a-SiO2 with a surface OH coverage of 4.1 per nm², HfI4 adsorbed on a full inhibitor layer of trimethoxy(propyl)silane (bound by Si(nPr)(OMe)3 + H* → SiC5H13O2* + CH4O; 2.8 per nm²), 1.45 nm² supercell by HSE06-D3(BJ)//r²SCAN+rVV10 (remark: not checked against measurements; one patch of a glass that a learned potential made; the slab has a lower form) -> adsorption energy for molecular (undissociated) adsorption, negative if favorable -0.68 eV
bare Cu(111), tricarbonyl(trimethylenemethane)ruthenium adsorbed on a full inhibitor layer of pivalic acid (bound by tBuCOOH → C5H9O2* + ½ H2; 3.4 per nm²), 1.48 nm² cell by rev-vdW-DF2//r²SCAN+rVV10 (remark: not checked against measurements) -> adsorption energy for molecular (undissociated) adsorption, negative if favorable -0.40 eV
clean (0001) facet of Ru, tricarbonyl(2,3-dimethylbutadiene)ruthenium adsorbed on a full inhibitor layer of acetylacetone (enol) (bound by Hacac → C5H7O2* + ½ H2; 2.5 per nm²), less one molecule per cell,, 1.57 nm² supercell by r²SCAN+rVV10 (remark: not checked against measurements; it binds more strongly between the inhibitors; the inhibitors move aside, over an unknown barrier) -> adsorption energy for molecular (undissociated) adsorption, negative if favorable -1.04 eV
TiN(111) with a full monolayer of O at the next-layer N lattice sites and 1/3 ML H bonded to O, MoOCl4 adsorbed, 0.93 nm² supercell by RPBE//r²SCAN+rVV10 (remark: not checked against measurements; includes a rearrangement of the surface) -> adsorption energy for molecular (undissociated) adsorption, negative if favorable -0.65 eV
clean (110) facet of Mo, HfCl4 adsorbed on a full inhibitor layer of bis(dimethylamino)dimethylsilane (bound by SiMe2(NMe2)2 → SiC6H17N2* + ½ H2; 2.0 per nm²), less one molecule per cell,, 1.54 nm² supercell by rev-vdW-DF2//r²SCAN+rVV10 (remark: not checked against measurements) -> adsorption energy for molecular (undissociated) adsorption, negative if favorable -2.64 eV
clean (0001) facet of Co, acetylacetone (enol) adsorbed, 0.84 nm² supercell by rev-vdW-DF2//r²SCAN+rVV10 (remark: this method missed its lab check on desorption) -> adsorption energy for molecular (undissociated) adsorption, negative if favorable -1.01 eV
clean (110) facet of W, bis(cyclopentadienyl)dihydridomolybdenum adsorbed on a full inhibitor layer of butanethiol (bound by BuSH → C4H9* + S* + ½ H2; 2.7 per nm²), less one molecule per cell,, 1.48 nm² supercell by r²SCAN+rVV10 (remark: not checked against measurements) -> adsorption energy for molecular (undissociated) adsorption, negative if favorable -2.72 eV
a-Al2O3 with a surface OH coverage of 7.2 per nm², C6H6 adsorbed, 1.11 nm² supercell by rev-vdW-DF2//r²SCAN+rVV10 (remark: not checked against measurements; includes a surface proton's move; one patch of a glass that a learned potential made; the slab has a lower form) -> adsorption energy for molecular (undissociated) adsorption, negative if favorable -0.58 eV
amorphous Si3N4 with 4.3×10¹⁴ cm⁻² NH2 and 4.3×10¹⁴ cm⁻² NH, pentakis(dimethylamido)tantalum adsorbed, 1.16 nm² supercell by optB88-vdW//r²SCAN+rVV10 (remark: not checked against measurements; one patch of a glass that a learned potential made; the slab has a lower form) -> adsorption energy for molecular (undissociated) adsorption, negative if favorable -1.27 eV
a-HfO2 with a surface OH coverage of 6.7 per nm², tetrakis(ethylmethylamido)hafnium adsorbed on a full inhibitor layer of bis(dimethylamino)dimethylsilane (bound by SiMe2(NMe2)2 + H* → SiC4H12N* + C2H7N; 1.7 per nm²), 1.19 nm² supercell by r²SCAN+rVV10 (remark: not checked against measurements; one patch of a glass that a learned potential made) -> adsorption energy for molecular (undissociated) adsorption, negative if favorable -1.03 eV
amorphous WO3 with 4.1 OH per nm² (a model of tungsten's native oxide), tetraisopropoxohafnium adsorbed, 1.46 nm² cell by rev-vdW-DF2//r²SCAN+rVV10 (remark: not checked against measurements; one patch of a glass that a learned potential made) -> adsorption energy for molecular (undissociated) adsorption, negative if favorable -1.96 eV
Cu2O(100) with 5.6 bridging OH/nm² (model of native copper oxide), H2 adsorbed on a full inhibitor layer of bis(dimethylamino)dimethylsilane (bound by SiMe2(NMe2)2 + H* → SiC4H12N* + C2H7N; 1.4 per nm²), 1.43 nm² supercell by r²SCAN+rVV10 (remark: this method missed its lab check on layers' densities and losses) -> adsorption energy for molecular (undissociated) adsorption, negative if favorable -0.07 eV